DFT results

compound & system & theory & remark & lower limit of log10 of the uptake-rate ratio Ru(0001)/SiOCH at 150 °C & upper limit of the log10 uptake-rate ratio Ru(0001)/SiOCH at 150 °C \\
\hline
bare Ru(0001) vs. methylated a-SiO$_2$ as a SiOCH model (2.8 nm⁻² Si-CH$_3$, 1.4 nm⁻² OH) & initial uptake of bis(ethylcyclopentadienyl)ruthenium after the inhibitor 1,2,4-triazole (100 Pa; a full layer wherever it stays), precursor at 10 Pa & transition-state theory on r²SCAN+rVV10 (no better than guessing on published processes) & this method missed its lab check on sticking probabilities; first steps on ideal surfaces, not a film's selectivity; one patch of a glass that a learned potential made; the limits are for a further step that takes 1 s or no time; the slab may have a lower form; this approach missed its lab check on selectivity; uptake on Ru(0001) is rough; uptake on SiOCH may be too high & 14.7 & 18.7 \\